{"formula": "monoclinic Ti₄B₂N", "sg": "P2₁, no. 4", "xc": "r2SCAN", "enthalpy of formation [eV per atom]": -1.11}
{"formula": "LaNb6Ga4B8", "sg": "Cmmm", "case": "no spin", "xc": "r2SCAN", "calculated density [g/cm3]": 6.68, "crystal binding energy relative to isolated atoms [eV per atom]": 6.05, "DOS at the Fermi level [per eV per atom]": 0.376}